arsenic pentaselenide (As2Se5) [Fdd2, No. 43] was studied in r2SCAN+rVV10, where its average net Bader charge per As atom equals 0.54 e and its average net Bader charge per Se atom equals -0.21 e. Within DFT-r2SCAN, In9Ir2Ca [P6/mmm, No. 191] is found to have an ε_2^inter(0.5 eV) of 20, an ε_2^inter(0.75 eV) of 23, an ε_2^inter(1 eV) of 28, an ε_2^inter(1.25 eV) of 34, an ε_2^inter(1.5 eV) of 39 and an ε_2^inter(2 eV) of 33. AgNi2Ca2 [Immm, No. 71] was studied in DFT-r2SCAN, where its unscreened Drude plasma energy equals 4.01 eV, its minimum unscreened plasma energy over polarizations equals 3.66 eV, its lowest-energy plasmon equals 7.41 eV, its plasmonic figure of merit −ε′/ε″ at 633 nm equals 0.07, its α_s (opaque sample) equals 43 % and its light transmittance τ_v of a 10 nm layer equals 29 %. SmNdTl2S4 [P2/m, No. 10] was studied in DFT-HSE06 (remark: 4f levels left out), where its calculated energy gap equals 2.13 eV.